Simulation summary

formula, case, theory, remark, result
*MoOBr3 → *MoBr3 + *O on Mo(110) predosed with oxygen to 8.0 atoms nm⁻², 1.12 nm² cell, harmonic transition-state theory on r2SCAN+rVV10//rev-vdW-DF2, "the same calculation in rev-vdW-DF2 missed its lab check on clean surfaces' barriers; the layer rearranges into a higher form than its reference, and a lower one may exist; the barrier may be far too high, as the top wasn't joined to the reactant; no saddle, as the path falls straight to the products; may be too fast, as any rise to the separated fragments isn't counted", log10 of the forward rate constant in s⁻¹ at 200 °C 6.4; log10 of the forward rate constant in s⁻¹ at 300 °C 7.4; log10 of the forward rate constant in s⁻¹ at 400 °C 8.1
reaction Ru(C2H5)Cp(CO)2* → Ru(cyclo[CCHCHCHCH])(C2H5)(CO)2* + H* on Ru(0001) precovered with 5.0 C2H5 per nm², 1.59 nm² cell, harmonic transition-state theory on r2SCAN+rVV10//rev-vdW-DF2, "the same calculation in rev-vdW-DF2 missed its lab check on clean surfaces' barriers; the layer rearranges into a higher form than its reference, and a lower one may exist; the search may have missed a lower arrangement of the layer; may be too fast, as any rise to the separated fragments isn't counted", log10 of the forward rate constant in s⁻¹ at 200 °C 9.9; log10 of the forward rate constant in s⁻¹ at 300 °C 10.5; log10 of the forward rate constant in s⁻¹ at 400 °C 10.9; decadic logarithm of the reactive sticking coefficient at 300 °C in the absence of blocking by the layer 0.0